DFT results

Compound, System, Method, Remark, Result
SiI₄(ads) → SiI₃(ads) + I(ads) on Si-terminated TaSi₂(101̄2), -, r2SCAN+rVV10//rev-vdW-DF2, not checked against measurements; the surface itself rearranges, ΔrE for separately adsorbed species -1.74 eV
bond scission of adsorbed SiF₃CH₃ that gives SiF₂CH₃* and F* on molybdenum (110), -, optB88-vdW//rev-vdW-DF2, not checked against measurements, ΔrE for separately adsorbed species -0.65 eV
amorphous SiO₂ film surface with an areal OH density of 4.1/nm², "reaction [C2H3O2]* + Ru(acac)3 → acac* + [C2H3O2]Ru(acac)2 (Ru(acac)3 = tris(acetylacetonato)ruthenium) at a full inhibitor layer of acetic acid (bound by AcOH + OH* → C2H3O2* + H2O; 3.4 per nm²), 1.45 nm² supercell", rev-vdW-DF2//r2SCAN+rVV10, not checked against measurements; one patch of a glass that a learned potential made; the slab has a lower form, "reaction energy from the separated reactants to the adsorbed products 1.04 eV; overall reaction energy, separated reactants to separated products 0.69 eV"
the reaction SiCH3* + H* → CH4* + Si* on Co(0001), -, r2SCAN+rVV10//rev-vdW-DF2, not checked against measurements, ΔrE for separately adsorbed species 0.96 eV
clean Ru(0001), "reaction Ru(acac)2(CO)2 → C12H13O6Ru* + H* (by C-H scission; Ru(acac)2(CO)2 = bis(acetylacetonato)dicarbonylruthenium), 1.57 nm² supercell", RPBE//r2SCAN+rVV10, not checked against measurements, reaction energy to the adsorbed products relative to the separated reactants (annealed surface) 0.01 eV
the reaction Al(CH3CH(CH2)CH3)2* + ScCl3* → Al(CH3CH(CH2)CH3)2Cl* + ScCl2* on Al/Sc-terminated Al3Sc(111), -, r2SCAN+rVV10//rev-vdW-DF2, this method puts whole depositions too far uphill, ΔrE for separately adsorbed species 0.75 eV
elementary step Ir(PF₃)₃* + * → Ir(PF₃)₂* + PF₃* on Ir(111), -, r2SCAN+rVV10//rev-vdW-DF2, this method puts whole depositions too far uphill, ΔrE for separately adsorbed species -0.36 eV
amorphous Ta₂O₅ film surface with an areal OH density of 4.7/nm², "reaction O-H* + RuO4 → O-RuO3(OH)*, 1.27 nm² supercell", r2SCAN+rVV10, not checked against measurements; one patch of a glass that a learned potential made; the slab has a lower form, reaction energy from the separated reactants to the adsorbed products 0.32 eV
"NH₂/NH-terminated amorphous Si₃N₄ (4.3 NH₂/nm², 4.3 NH/nm²)", "reaction N-H* + Ge2H6 → N-GeH2(GeH3)* + H2, 1.16 nm² supercell", optB88-vdW//r2SCAN+rVV10, not checked against measurements; its edge-sharing tetrahedra may be unusually reactive; one patch of a glass that a learned potential made; the slab has a lower form, "reaction energy from the separated reactants to the adsorbed products -0.33 eV; overall reaction energy, separated reactants to separated products -0.19 eV; ΔE_des (gaseous product) 0.14 eV"
"SiHCl* → SiH* + Cl* on C49 TiSi₂(021) (Si-terminated, a < c < b setting)", -, RPBE//rev-vdW-DF2, not checked against measurements, ΔrE for separately adsorbed species -0.45 eV
bond scission of adsorbed CFO that gives CF* and O* on copper (111), -, rev-vdW-DF2, not checked against measurements, ΔrE for separately adsorbed species 1.31 eV
ring-opening step cyclo[CCCHCHCH]* → CHCHCHCC* on the Si-terminated NbSi₂(101̄2) surface, -, optB88-vdW//rev-vdW-DF2, not checked against measurements; the surface itself rearranges, ΔrE for separately adsorbed species -0.06 eV
surface dissociation step Ti(NH₂)Br₄* + * → Ti(NH)Br₄* + H* on N/Ti-terminated TiN(100), -, optB88-vdW//rev-vdW-DF2, this method puts whole depositions too far uphill, ΔrE for separately adsorbed species 0.72 eV
reaction Al(N(CH3)2)(C2H5)2* → Al(N(CH3)2)(C2H5)* + C2H5* on Al-terminated Al3Ti(110), -, rev-vdW-DF2, this method puts whole depositions too far uphill, ΔrE for separately adsorbed species -0.18 eV
hydroxylated m-ZrO₂(1̄11) with 4.5 bridging OH/nm², "reaction O-H* + MoCl5 → O-MoCl4* + HCl at a full inhibitor layer of acetylacetone (enol) (bound by Hacac + OH* → C5H7O2* + H2O; 3.0 per nm²), less one molecule per cell,, 1.33 nm² supercell", HSE06-D3(BJ)//r2SCAN+rVV10, not checked against measurements; the reference layer relaxed to a lower form, "reaction energy from the separated reactants to the adsorbed products -1.70 eV; overall reaction energy, separated reactants to separated products -1.71 eV"
amorphous HfO₂ film surface with an areal OH density of 6.7/nm², "reaction Si(nBu)(OH)3 → C4H11O3Si* + H* (by O-H scission; Si(nBu)(OH)3 = butyltrihydroxysilane), 1.19 nm² supercell", r2SCAN+rVV10, not checked against measurements; one patch of a glass that a learned potential made; other bonds change too; the product is barely a minimum, reaction energy from the separated reactants to the adsorbed products -1.72 eV
clean Ti(0001), "etch step Cl2(g) → 2 Cl (each on 3 Ti) (Cl2 breaking its Cl-Cl bond), 1.19 nm² surface cell", rev-vdW-DF2//r2SCAN+rVV10, not checked against measurements; its electronic state is in doubt; r2SCAN+rVV10's magnetism here may be an artefact, energy change from the separated reactants to the product -7.23 eV
porous methylated silica glass (SiCOH) containing two CH3 groups per three Si (modeled by Si₂₇C₁₈O₄₅H₅₄), "reaction Si-CH3 + HF → Si-F + CH4 of one molecule with one Si-CH3 bond, at one 1.84 Å bond picked for a low transition state, with the attacked Si bonded to O at 1.62, O at 1.62, O at 1.63 and C at 1.84 Å, and the leaving C to H at 1.09, H at 1.10, H at 1.10 and Si at 1.84 Å at angles of 110°, 111° and 111° to the bond", r2SCAN on r2SCAN+rVV10 geometries, the same calculation in r2SCAN+rVV10 missed its lab check on reaction energies; the glass is a bond-switching model, "reaction energy ΔE (from the isolated molecule and bare glass, byproduct released as gas, negative if favorable) -1.65 eV"
H-terminated Si(110) with one H per top-layer Si atom, "etch step (*Si)(*SiH)SiF2 + F(g) → (*SiH)SiF3 + *Si• (F• breaking the Si-Si back bond; once the site has reacted with 1 HF), 1.25 nm² surface cell", HSE06-D3(BJ)//r2SCAN+rVV10, not checked against measurements, energy change from the separated reactants to the product -4.39 eV
surface reaction CH₂NCH_ads → CH₂N_ads + CH_ads at the Al-terminated (001) surface of θ-CuAl₂, -, RPBE//rev-vdW-DF2, not checked against measurements, ΔrE for separately adsorbed species -0.74 eV
Si₀.₅Ge₀.₅(100)(2×1) at 1 ML H coverage (one H on each dimer atom), "reaction Ge-H* + SiHCl3 → Ge-SiHCl2* + HCl, 1.22 nm² supercell", HSE06-D3(BJ)//r2SCAN+rVV10, not checked against measurements; one random arrangement of the alloy; other bonds change too, "reaction energy from the separated reactants to the adsorbed products 0.00 eV; overall reaction energy, separated reactants to separated products 0.20 eV; ΔE_des (gaseous product) 0.20 eV"
breakdown of Al(CH₃)Cl₂ already adsorbed on Al/Ir-terminated IrAl(110) into AlCl₂* and CH₃*, -, RPBE//rev-vdW-DF2, this method puts whole depositions too far uphill, ΔrE for separately adsorbed species -0.25 eV
"AlN (0001̄) surface, 2×2, Al adatoms, otherwise adsorbate-free", "reaction In(CH3)3(g) → In(CH3)2* + CH3* (dissociative adsorption; In(CH3)2 goes to the N rest atom and CH3 to the Al adatom) at an adatom and the nearest rest atom (bare Al and bare N), 1.00 nm² surface cell", rev-vdW-DF2//r2SCAN+rVV10, not checked against measurements, "best-site reaction energy, separated reactants to product (best of the sites found) -2.26 eV"
breakdown of Rh(C₂H₄)₂ already adsorbed on Al/Rh-terminated RhAl(110) into Rh(C₂H₄)* and C₂H₄*, -, r2SCAN+rVV10//rev-vdW-DF2, this method puts whole depositions too far uphill, ΔrE for separately adsorbed species 0.01 eV